| Formula | System | Functional | Remark | Result |
|---|---|---|---|---|
| gaseous OsO3F⁺ | cation of: fluorotrioxoosmium | ωB97M-V//ωB97X-D3(BJ) | - | spin multiplicity of the ground state 1 |
| gaseous TeOF3⁺ | cation of: trifluorooxotellurium | ωB97M-V//ωB97X-D3(BJ) | a ground state's spin is unsure | spin multiplicity of the ground state 3 |
| gaseous MoO(SiH3)Cl2 | - | ωB97M-V//ωB97X-D3(BJ) | - | ground-state spin multiplicity 2 |
| gaseous Mo(NtBu)Me | name: (tert-butylimido)(methyl)molybdenum | ωB97M-V//ωB97X-D3(BJ) | - | spin multiplicity of the ground state 4 |
| gaseous MnBr(CO)5 | - | ωB97M-V//PBE0-D3(BJ) | - | ground-state spin multiplicity 1 |
| gaseous B(NH3)⁻ | in loosely held pieces, anion of: ammineboron | ωB97M-V//ωB97X-D3(BJ) | - | spin multiplicity of the ground state 1 |
| gaseous WO(NMe2)⁺ | cation of: (dimethylamido)oxotungsten | ωB97M-V//ωB97X-D3(BJ) | a ground state's spin is unsure; spin-contaminated | spin multiplicity of the ground state 1 |
| gaseous Cu(acac)⁺ | cation of: (acetylacetonato)copper | ωB97M-V//ωB97X-D3(BJ) | - | spin multiplicity of the ground state 2 |
| gaseous [Mo(OH)4]2 | - | ωB97M-V//PBE0-D3(BJ) | a ground state's spin is unsure | ground-state spin multiplicity 5 |
| gaseous Fe(C4H6)(CO)⁻ | anion of: (butadiene)(carbonyl)iron | ωB97M-V//ωB97X-D3(BJ) | - | spin multiplicity of the ground state 4 |
| gaseous Ir(NH2)2⁺ | cation of: diamidoiridium | ωB97M-V//ωB97X-D3(BJ) | a ground state's spin is unsure | spin multiplicity of the ground state 3 |
| gaseous dmae⁺ | rearranged, cation of: 2-dimethylaminoethoxyl radical | ωB97M-V//ωB97X-D3(BJ) | - | spin multiplicity of the ground state 1 |
| gaseous FeBr(CO)4⁻ | anion of: bromotetracarbonyliron | ωB97M-V//ωB97X-D3(BJ) | - | spin multiplicity of the ground state 1 |
| gaseous Zr(OH)⁻ | anion of: hydroxozirconium | ωB97M-V//ωB97X-D3(BJ) | - | spin multiplicity of the ground state 3 |
| gaseous Zr(OMe)⁺ | cation of: methoxozirconium | ωB97M-V//ωB97X-D3(BJ) | - | spin multiplicity of the ground state 3 |
| gaseous Mo(MeCp)(CO)(NO) | - | ωB97M-V//ωB97X-D3(BJ) | - | ground-state spin multiplicity 1 |